Calculated properties

Compound & Case & Method & Remark & Transition-state destabilisation relative to the clean surface, both energies referenced to the gas (positive = less stable) [eV] \\
\hline
dissociation of adsorbed CH3CH(CH3)OH into adsorbed CH3C(CH3)OH and H on the Rh(111) surface precovered with 1.9 MeCp ligands per nm² & cell cross-section 1.57 nm^2 & optB88-vdW//rev-vdW-DF2 & the same calculation in rev-vdW-DF2 missed its lab check on clean surfaces' barriers; it binds differently on the clean surface; the clean surface's cell may differ in width & 0.07 \\
surface step Si3H8(ads) → SiH3SiH2(ads) + SiH3(ads) on Co/Si-terminated CoSi(100) with a preadsorbed iPr-amd coverage of 1.3 nm⁻² & 1.56 nm² cell, iPr-amd: N,N'-diisopropylacetamidinate & optB88-vdW//rev-vdW-DF2 & the same calculation in rev-vdW-DF2 missed its lab check on clean surfaces' barriers; the clean surface's cell may differ in width & 0.21 \\
reaction Ti(N(CH3)2)2Cl2* → Ti(CH3NCH2)(N(CH3)2)Cl2* + H* on Al-terminated Al3Ti(110) precovered with 17.1 Al per nm² & cell cross-section 1.4 nm^2 & optB88-vdW//rev-vdW-DF2 & the same calculation in rev-vdW-DF2 missed its lab check on clean surfaces' barriers; it binds differently on the clean surface & 0.87 \\
reaction Ru(Me-amd)2(CO)2* + O* → Ru(CH3NC(CH3)NCH2)(Me-amd)(CO)2* + OH* on Ru(10-15) precovered with 5.9 O per nm² & 1.69 nm² cell, Me-amd: N,N'-dimethylacetamidinate & optB88-vdW//rev-vdW-DF2 & the same calculation in rev-vdW-DF2 missed its lab check on clean surfaces' barriers; the layer rearranges into a higher form than its reference, and a lower one may exist; the search may have missed a lower arrangement of the layer; it binds differently on the clean surface; the clean surface's cell may differ in width & 2.21 \\